DFT results

Crystal; Symmetry; Functional; Volume [Å³ per atom]
rhombohedral Au3Rb2CsAs2; R-3m; GGA-PBEsol; 29.7